Within r2SCAN+rVV10, Ga1 Ge1 Po1 (R-3m) is found to have a G of 21 GPa and a Young's modulus of 52 GPa.

Within r²SCAN, Mn3MoO6 (R3) is found to have a net spin moment of 0.00 Bohr magnetons per atom.

Ba2 Mg1 Te3 (Pnma) was studied in r²SCAN, where its volume per atom equals 38.1 A^3/atom.

Hf1 In2 O5 (P-1) was studied in r²SCAN, where its volumetric mass density equals 8.17 g/cc, its energy relative to competing phases equals 64 meV atom⁻¹ and its cohesive energy of the solid equals 5.69 eV per atom.

The (0001) surface of V9Os3Ir2B22 (P-6m2) was studied in r²SCAN, where its specific surface energy equals 3.52 J m⁻².

Within r²SCAN, Cu2 In1 La1 O5 (I4/mcm) is found to have a net spin moment of 0.00 Bohr magnetons per atom.

Ga1 Sb1 Se1 (P3m1) was studied in r2SCAN+D4, where its net spin moment equals 0.00 Bohr magnetons per atom.

Within r²SCAN, BaTi5GaN2 (P4/mmm) is found to have a calculated electronic band gap of 0.00 eV.

Within PET-MAD, harmonic, on a structure that the potential relaxed and DFT didn't, Cu1 Nb1 O4 (P2_1/m) is found to have a lowest zone-center optical phonon frequency (MLIP, imaginary shown as negative) of 132 1/cm, a MLIP highest zone-center phonon frequency without the non-analytical correction of 743 1/cm, a lowest cell-doubling zone-boundary phonon frequency (MLIP, imaginary modes shown as negative) of 25 1/cm, a frequency of the most unstable phonon mode with a machine-learned interatomic potential (negative, or 0 if all modes are stable) of 0 1/cm, a highest phonon wavenumber calculated with a machine-learning force field of 932 1/cm and a first moment of the normalised phonon DOS from a machine-learned potential of 391 1/cm.

Within r2SCAN+U, Ba3 La1 Mo3 O12 (P-1) is found to have a maximum atomic magnetic moment μ_max of 1.57 Bohr magnetons, a spontaneous magnetization of 0.00 T and an energetic preference for ferromagnetism over the lowest-lying alternative ordering of -35 meV per magnetic atom.

Within r²SCAN, B4 Ir1 Lu1 (Pbam) is found to have an incompressibility of 243 GPa.

Within HSE, Ba2PaVO6 (Fm-3m) is found to have a net spin moment of 0.00 Bohr magnetons per atom.

the Co3 Ru1 Y2 (11-23) surface (R-3m) was studied in r²SCAN, where its specific surface energy equals 1.70 J m⁻².

Fe1 Ga1 In1 N4 Y1 (P1) was studied in r²SCAN, where its net spin moment equals 0.00 Bohr magnetons per atom.

B9 Be1 H3 O16 (P1) was studied in r²SCAN, where its volumetric mass density equals 2.94 g/cc, its energy relative to competing phases equals 31 meV atom⁻¹ and its cohesive energy of the solid equals 6.19 eV per atom.

Within r²SCAN, Ba1 Fe1 N2 (Cmce) is found to have a G of 25 GPa and a Young's modulus of 68 GPa.

Within r2SCAN+rVV10, Ag1 Cu2 Se2 (Pmma) is found to have a net spin moment of 0.00 Bohr magnetons per atom.

Within HSE06 fit to orders, Co2 Na6 O5 (P4_2/mnm) (transition: Néel) is found to have a mean-field Néel temperature T_N from HSE06 energy mapping of 299 K, a Curie–Weiss temperature ΘCW from a spin-model fit to HSE06 energies of magnetic orders of -300 K, a magnon bandwidth from HSE06 energy mapping of 34 meV and a spin-wave velocity (HSE06, total-energy mapping) of 13.2 km/s.

Within r²SCAN, Ga1 Ni2 Ta3 (C2/m) is found to have a volume per atom of 14.5 A^3/atom.

Within r2SCAN+rVV10, Cu1 Mn4 Sb1 Te3 (Cm) is found to have a maximum atomic magnetic moment μ_max of 4.17 Bohr magnetons, a spontaneous magnetization of 0.00 T and an energetic preference for ferromagnetism over the lowest-lying alternative ordering of -330 meV per magnetic atom.

Within r2SCAN+rVV10, Ge1 O7 Ta2 (Cm) is found to have a heat of formation of -2.67 eV per atom.

Nb1 Te8 V7 (P-3m1) was studied in HSE, where its calculated Eg (with SOC) equals 0.77 eV.

Within r²SCAN, Al3 Pt2 Si1 (Pn-3m) is found to have a volumetric mass density of 8.29 g/cc, an energy relative to competing phases of 8 meV atom⁻¹, a cohesive energy of the solid of 5.36 eV per atom and an electronic density of states at the Fermi level N(EF) of 0.31 per eV per atom.

Within r²SCAN, Mo3 N1 (P6_322) is found to have a heat of formation of -0.21 eV per atom.